Formula & Space group & Case & Functional & Ionization energy [eV] \\
\hline
Cd2MgTe3 & Imm2, No. 44 & (010)-oriented surface, 20.6 Å slab & PBE+D3 & 5.48 \\
SiO2 & - & (0001) film, about 7 Å thick & r2SCAN & 8.79 \\